Calculated properties

| Compound | Space group | Case | Functional | Result |
|---|---|---|---|---|
| ScInGaN$_{3}$ (scandium indium gallium nitride) | P3m1 | (10$\bar{1}$0) plane strained biaxially by -2.4%, remaining dimensions unchanged | GGA-PBEsol | mean electron mass 0.40 m_e |
| Hg$_{2}$ZnTe$_{3}$ (mercury zinc telluride) | C2 | - | r2SCAN+SOC | volume 30.8 Å³/atom |